Computed values

We ran r2SCAN+U on BaF48V15 (space group P-1, #2) and found that its volume is 12.9 Å³ per atom.

We ran r²SCAN on Ga14Ge10N32Zn7 (space group Pm, #6) and found that its shear elastic modulus is 105 GPa and its Young modulus is 265 GPa.

When Al2C2Cr (space group C2, #5) is calculated with r²SCAN, the largest site-resolved magnetic moment is 2.00 μ_B, the magnetisation μ0M is 0.00 T, the Fermi-level spin polarization magnitude is 0.00 % and the energy by which FM order is favored over the best competing order is -258 meV per magnetic atom.

We ran r2SCANh on O32OsSn12Ti3 (space group Fmmm, #69) and found that its heat of formation is -2.07 eV per atom.

When Al4As6MgSi (space group I-42d, #122) is calculated with HSE06, the calculated energy band gap is 2.01 eV.

We ran r²SCAN on CsO6Ti3 (space group C2/m, #12) and found that its area-averaged γ of the equilibrium crystal shape (ECS) is 0.53 J/m2, its area fraction of the dominant facet family in the Wulff shape is 39 %, its Wulff shape flatness is 2.08, its degree of elongation of the equilibrium particle shape is 1.44, its sphericity of the equilibrium crystal shape is 0.79 and its energy of formation for a particle 5 nanometres in size is -3.055 eV per atom.

When the (107) surface plane of Cs2F24K6Rb6Si4Te3 (space group I4mm, #107) is calculated with HSE06, as a correction to r2SCAN (remark: about 0.5 eV more on a face of like energy), the HSE06 electron affinity is 0.38 eV and the IP (HSE06, most stable facet) is 3.32 eV.

We ran the study of doping limits (r2SCAN, against HSE06's band edges) on NbFeSb (space group F-43m) and found that its p-type dopability limit above the valence band edge is -0.14 eV and its n-type pinning energy below the CBM is -0.09 eV.

We ran r²SCAN on LiMnPd14S16 (space group P1) and found that its magnetic moment is 0.00 Bohr magnetons per atom.

We ran r2SCAN+rVV10 on BaHgO2 (space group P63/mcm) and found that its shear elastic modulus is 19 GPa and its Young modulus is 51 GPa.

We ran r²SCAN on Al3Co3Si (space group R-3m, #166) and found that its largest site-resolved magnetic moment is 0.51 μ_B, its magnetisation μ0M is 0.19 T, its Fermi-level spin polarization magnitude is 20 % and its energy by which FM order is favored over the best competing order is 12 meV per magnetic atom.

When the (010) surface plane of Al3CoO6 (space group Cm, #8) (spin polarisation off) is calculated with r²SCAN, the surface energy is 2.49 J/m2.

When the (331) surface plane of As7B8Sb (space group F-43m, #216) is calculated with r²SCAN (remark: may be polar), the surface energy is 1.70 J/m2.

We ran r²SCAN on the (210) surface plane of ordered Ge0.2Si0.8C (space group I-4, #82) and found that its surface energy is 3.11 J/m2.

We ran r²SCAN on Co2WN3 (space group Cmc21) and found that its volume is 11.3 Å³ per atom.

We ran HSE06 on BaS2Sn (space group R-3, #148) and found that its magnetic moment is 0.00 Bohr magnetons per atom.

When the (100) surface plane of Sn4TaTc24 (space group I-43m, #217) is calculated with r²SCAN, the workfunction is 4.34 eV.

We ran r²SCAN on the (10-1) surface plane of Cu3Gd11O24SrTh (space group P1, #1) (remark: may be polar) and found that its surface energy is 1.10 J/m2.

We ran r2SCAN+rVV10 on a neutral Bi monovacancy in Bi4K5S10Tl (space group R-3m, #166) and found that its total magnetic moment change ΔM upon vacancy formation is 1 μ_B.

We ran r²SCAN on Ba3F2O5Sc2 (space group I4/mmm, #139) and found that its heat of formation is -3.66 eV per atom.

We ran PBEsol on As2CsCuNi12Zn9 (space group P4/mmm, #123) and found that its bulk modulus B0 is 101 GPa.

When defect chalcopyrite Al2CdTe4 is calculated with r2SCAN+rVV10, the heat of formation is -0.55 eV per atom.

We ran r²SCAN on AlFGe3HKMg3O11 (space group P1, #1) and found that its calculated density is 3.47 g/cm³ and its cohesive energy Ec is 5.11 eV per atom.

When bismuthinite (bismuth sulfide) is calculated with r2SCAN+rVV10, the sliding barrier ΔE_slide is 7.11 meV/Å^2 and the interlayer slip barrier (harder-to-shear interface if there are two) is 7.11 meV/Å^2.